Computed values

| Crystal | Space group | Case | Functional | ΔE vs. the undeformed cell [meV per atom] | Mean in-plane stress (negative in compression) [GPa] |
|---|---|---|---|---|---|
| H6LaO6Y | P-6, #174 | +2.4% biaxial strain in the (0001) plane, other dimensions held | PET-OMat-S (machine-learned potential) | 4.354 | 2.792 |